We ran r2SCAN+rVV10 on Ca(111) on Ga-ended Ti2GaC(0001) (211 MAX structure) and found that its work of separation is 2.11 J m-2, its W_ad (capped at 2γ_metal) is 1.12 J m-2, its contact angle θ is 0 deg and its film–substrate separation is 2.13 Å. When Ta(110) on a MgF2(110) (rutile type) substrate is calculated with r2SCAN+rVV10, the film–substrate separation is 2.19 Å. When NbAu2 on a β-Ga2O3(100) substrate is calculated with r2SCAN with HSE06 band edges (remark: this method failed its lab check), the electron injection barrier is 0.73 eV and the hole injection barrier is 3.46 eV. We ran r2SCAN on Ti2In5 on a ZnS(001) substrate and found that its interfacial energy is 0.44 J m-2. We ran r2SCAN+rVV10 with HSE06 band edges on α-MoB(001) on a tetragonal Ca4As2O(001) substrate (remark: this method failed a lab check: a barrier's change between two metals on one substrate) and found that its electron injection barrier is 0.97 eV and its hole injection barrier is 0.88 eV. We ran r2SCAN+rVV10 on a cubic ScPd3(100)/cubic Cu3NbSe4(100) junction and found that its shortest interatomic distance across the interface is 2.54 Å and its interfacial dipole shift is 0.08 eV. We ran r2SCAN+rVV10 with HSE06 band edges on tetragonal Sn(110) on a rhombohedral AgScO2(0001) substrate (remark: this method failed a lab check: a barrier's change between two metals on one substrate) and found that its electron injection barrier is 2.17 eV and its hole injection barrier is 1.35 eV. When Ni2Ge on an O-terminated diamond(001) substrate is calculated with r2SCAN, the interfacial energy is -0.50 J m-2. When P63/mmc LiNbO2(0001) on R-3 La4Ti3O12(0001) is calculated with r2SCAN+rVV10, the work of separation is 2.32 J m-2, the shortest interatomic distance across the interface is 1.91 Å and the interfacial dipole shift is -1.16 eV. When Cmcm Fe3Al2Si4(001) on I4/mmm Ba2PbO4(112) is calculated with r2SCAN+rVV10 (remark: this method failed a lab check: work of separation), the work of separation is 3.03 J m-2. When P-3m1 MgBr2(0001) on C2/c Bi2Se3O10(110) is calculated with r2SCAN+rVV10, the work of separation is 0.14 J m-2, the shortest interatomic distance across the interface is 3.14 Å and the interfacial dipole shift is -0.03 eV. When a-Mg0.9Zr0.1O1.1/4H-SiC is calculated with r2SCAN (remark: a learned potential made the glass), the density ρ of the insulating film is 3.234 g cm⁻³ and the ε_∞ of the gate dielectric is 3.061.